Computed values

| compound | case | theory | remark | base-10 logarithm of the uptake rate on W(110) relative to SiOCH at 150 °C | base-10 logarithm of the uptake rate on W(110) relative to SiOCH at 250 °C | base-10 logarithm of the uptake rate on W(110) relative to SiOCH at 350 °C |
|---|---|---|---|---|---|---|
| bare W(110) versus methylated amorphous SiO$_2$ (a model of SiOCH), with 2.8 Si-CH$_3$ and 1.4 OH per nm² | initial uptake of tetrakis(dimethylamido)hafnium with no inhibitor, precursor at 10 Pa | transition-state theory on optB88-vdW//r2SCAN+rVV10 (no better than guessing on published processes) | r2SCAN+rVV10 missed its lab check on sticking probabilities; first steps on ideal surfaces, not a film's selectivity; one patch of a glass that a learned potential made; the slab may have a lower form; this approach missed its lab check on selectivity; uptake on SiOCH may be too high; uptake on W(110) may be too high | 0.0 | 0.0 | 0.0 |